Calculated properties

r²SCAN run on tetragonal Hf3Zr3Os4Tl3 intermetallic (I4mm, No. 107) finished: mean atomic volume = 19.9 Å³/atom